DFT results

Within r2SCAN, IrNb4Ti4(100) surface in I4/mmm (9.6 Å film) is found to have a work function φ of 3.49 eV.

A Ba_{Y} center in Y2C3N6 in R-3c (1 in 8) was studied in PBEsol, where its M_tot per cell equals 1 μ_B and its largest local magnetic moment (spin contribution) equals 0.052 μ_B.